Calculations on Y5LiIn4 in P4/mmm (at 3 GPa) with r²SCAN yield a change in volume of -4.901 %.
With HSE06+D3, we obtain for Bi3SbSeTe5 in R3m (at 2 GPa) a change in volume of -5.545 %.